[DFT-LDA] ZrRh3B2 [P6/mmm, #191] (remark: doubtful: it includes the strain energy of another functional's geometry): enthalpy of formation = -0.66 eV per atom
[MACE-MPA-0 (machine-learned potential)] ScCo4Si [P-6m2, #187]: enthalpy of formation = -0.35 eV per atom
[rev-vdW-DF2] MoSn2S6 [C2/m, #12]: enthalpy of formation = -0.51 eV per atom
[DFT (PBE)] MgCd3S3Se [R3m]: enthalpy of formation = -0.82 eV per atom
[DFT (PBE)] Mg2SiO4 [I4/mmm]: enthalpy of formation = -2.46 eV per atom [lab value: Mg2SiO4 (Pnma): formation enthalpy = -2174 kJ/mol (298 K)]
[rev-vdW-DF2] Hf3Ta3C4Ge2 [P3m1]: enthalpy of formation = -0.05 eV per atom
[DFT (PBE)] CoNi2B3 [Amm2]: enthalpy of formation = -0.29 eV per atom
[MACE-MPA-0 (machine-learned potential)] Sr2HfNbO6 [I4/m, #87]: enthalpy of formation = -3.20 eV per atom
[DFT (PBE)] PdPt3Ge2Si2 [Pm, #6]: enthalpy of formation = -0.56 eV per atom
[LAK] Ag2Bi2Se3S [Imm2, #44] (remark: doubtful: it includes the strain energy of another functional's geometry): enthalpy of formation = -0.15 eV per atom
[rev-vdW-DF2] Pb3P2As4Cl4 [P3m1, #156]: enthalpy of formation = -0.17 eV per atom
[DFT (PBE)] Hf5CN4 [C2/m]: enthalpy of formation = -1.64 eV per atom